Simulation summary

With DFT-r2SCAN, we obtain for Ca1 Sc2 (P4/nmm) an ε2 at 0.5 eV excluding the intraband (Drude) term of 60, an ε2 at 0.75 eV excluding the intraband (Drude) term of 50, an ε2 at 1 eV excluding the intraband (Drude) term of 45, an ε2 at 1.25 eV excluding the intraband (Drude) term of 24, an ε2 at 1.5 eV excluding the intraband (Drude) term of 19 and an ε2 at 2 eV excluding the intraband (Drude) term of 11.

With DFT-r2SCAN, we obtain for Ga12 Rh1 Sc3 (P4/mmm) a plasma frequency of 4.43 eV, a vF,rms of 5.53 ×10⁵ m/s, a ρλ of 14.9 ×10⁻¹⁶ Ω m², a minimum plasma frequency of 3.26 eV, a maximum plasma energy ħω_p of 4.91 eV and a ρ0λ along the best axis of 12.6 ×10⁻¹⁶ Ω m².

Calculations on Cu1 Pd1 Ti1 (I4mm) with DFT-r2SCAN yield a width of the hyperbolic region of 0.00 eV and a mean imaginary part of the interband dielectric function from 800 to 2500 nm of 20.

Calculations on Ir2 Sn2 Sr1 (P4/nmm) with DFT-r2SCAN yield a CIELAB lightness of 79, a CIE a* of -1, a CIE 1976 b* coordinate of 7 and a chroma C* of 7.

With r2SCAN+U, we obtain for Mn2ZrNbO8 (Cmmm) an unscreened Drude plasma energy of 2.22 eV, a smallest principal Drude plasma energy ħω_p of 0.33 eV, an energy of the lowest plasmon mode of 1.53 eV, an onset of interband transitions of 2.05 eV, a transparency bandwidth above the plasmon resonance of 0.53 eV and a solar-weighted absorptance of an optically thick sample of 71 %.

With DFT-r2SCAN, we obtain for Cu4 Ge3 La2 Zn1 (P4̄m2) a formation energy per atom of -0.53 eV per atom.

Calculations on CaTbCuSe3 (Cmcm) with r2SCAN shifted to the HSE06 gap yield a static index of refraction (electronic only) of 2.63, a high-frequency dielectric constant ε∞ of 6.89, an index of refraction n for 589 nm light of 2.87, a double refraction at long wavelengths of 0.059, a Δn(589 nm) of 0.075 and a direct absorption edge (α = 1 μm⁻¹) of 2.43 eV.

Calculations on C₁₄H₁₄N₂O₂S₂ (P1̄) with r2SCAN+rVV10 yield a distance to the convex hull of 210 meV/atom, a cohesive energy Ec of 4.89 eV per atom and a density ρ of 1.45 g cm⁻³.

Calculations on Cu4 Dy3 Ge4 (Immm) with DFT-r2SCAN yield a bulk modulus K of 109 GPa.

Calculations on Bi1 Ca1 Sb1 Zn2 (P3m1) with r2SCAN+rVV10 yield a CIELAB lightness of 74, a CIE a* of -1, a CIE 1976 b* coordinate of -5 and a chroma C* of 5.

With r2SCAN+U, we obtain for Ac2NiOsO8 (P-1) a density of states effective mass for electrons of 4.1 mₑ, an effective conduction band density of states (300 K) of 2.1e+20 per cm³, an energy of the next same-spin conduction band above the lowest conduction band of 0.01 eV, a mh of 1.9 mₑ, a hole DOS mass mdh of 2.1 mₑ and an effective density of states at the valence band edge at room temperature of 7.7e+19 per cm³.

Calculations on YRh2Al3 (P6/mmm) with DFT-r2SCAN yield a main component Vzz of the EFG tensor at Y of 10.2 ×10²¹ V/m², a (Vxx − Vyy)/Vzz at the Y site of 0.00, a main component Vzz of the EFG tensor at Rh of 6.42 ×10²¹ V/m², a (Vxx − Vyy)/Vzz at the Rh site of 0.00, a main component Vzz of the EFG tensor at Al of 3.21 ×10²¹ V/m² and a (Vxx − Vyy)/Vzz at the Al site of 0.93.

With DFT-r2SCAN, we obtain for Ga1 Ni1 Rh3 (Cmcm) a m(Ni) of 0.81 Bohr magnetons.

With r2SCAN+rVV10, we obtain for F4 Ge2 O1 (Cc) an electron effective mass at 15° from the normal to the bc plane of 1.1 mₑ, a b-axis electron effective mass of 2.6 mₑ and an effective electron mass at 15° to the c direction of 2.9 mₑ.

With DFT-r2SCAN, we obtain for LiCm₂OsO₆ (P2₁/c) a Cm 6d orbital occupancy per atom of 1.2, a center of gravity of occupied Cm 6d states relative to the valence band edge Ev of -4.29 eV, a Cm 5f orbital occupancy per atom of 7.1, a center of gravity of occupied Cm 5f states relative to the valence band edge Ev of -1.71 eV, a number of electrons in occupied 5d states per Os atom of 5.3 and an osmium 5d band centre (filled states only, valence band top at zero) of -4.51 eV.

Calculations on C6H11Cl13N2Zn6 (C2) with r2SCAN+rVV10 yield a calculated smallest direct gap of 4.40 eV.

With r2SCAN+rVV10, we obtain for KLiOsBr6 (P-31c) a Curie temp. of 11 K, a molecular-field ordering temperature of 14 K, a Weiss constant θ of 14 K, a total magnon bandwidth W_mag of 5.2 meV, a magnon stiffness constant D of 29 meV Å² and an Aex of 0.08 pJ/m.

With DFT-r2SCAN, we obtain for C2 P1 Ta3 (P6₃/mmc) (remark: metallic, and in good metals electrons carry most of the heat) a PBEsol Wiedemann-Franz electronic thermal conductivity κel at room temperature of 16 W/(m·K), a ratio of bulk modulus to shear modulus of 1.59, a speed of sound (longitudinal) of 6.32 km s⁻¹, a shear sound velocity of 3.69 km s⁻¹, an average elastic wave velocity vm of 4.09 km s⁻¹, a characteristic Debye temperature Θ of 525 K and a κ_min of 1.4 W/(m·K).

With r2SCAN+rVV10 shifted to the HSE06 gap, we obtain for F6 O2 Sb1 V1 (P1̄) a direct absorption edge (α = 1 μm⁻¹) of 5.08 eV, a calculated offset of the absorption onset above the band gap of 0.29 eV, a direct absorption edge (α = 10 μm⁻¹) of 5.10 eV, a direct absorption coefficient at 589 nm of 0.00 per μm and a theoretical maximum power conversion efficiency of a 0.5 μm thick solar cell from direct absorption of 0.0 %.

With DFT-r2SCAN, we obtain for Ba1 Ge2 Ir1 (Cmcm) a magnitude of the Ge quadrupole coupling constant of 27.7 MHz and a max. NQR freq. (Ge) of 4.46 MHz.

With r2SCAN+rVV10 shifted to the HSE06 gap, we obtain for CsInPu2Cl8 (P2/m) a static index of refraction (electronic only) of 1.72, a high-frequency dielectric constant ε∞ of 2.96, an index of refraction n for 589 nm light of 1.75, a double refraction at long wavelengths of 0.108, a Δn(589 nm) of 0.119 and an Abbe number of 36.

With DFT-r2SCAN, we obtain for Ba1 N4 Ni2 (Cmmm) a small-sphere absorption in water over the 400–700 nm range of 21 μm²/μm³ and a small-sphere absorption in water over the 700–1350 nm range of 8.2 μm²/μm³.

Calculations on Ag2 C1 O3 (C2/c) with r2SCAN+rVV10 yield an electron effective mass m* of 0.64 mₑ.

Calculations on Co1 Cu1 Se4 (P2₁/c) with DFT-r2SCAN (remark: metallic, and in good metals electrons carry most of the heat) yield a ratio of bulk modulus to shear modulus of 1.89, a speed of sound (longitudinal) of 4.56 km s⁻¹, a shear sound velocity of 2.54 km s⁻¹, an average elastic wave velocity vm of 2.83 km s⁻¹, a characteristic Debye temperature Θ of 322 K and a κ_min of 0.78 W/(m·K).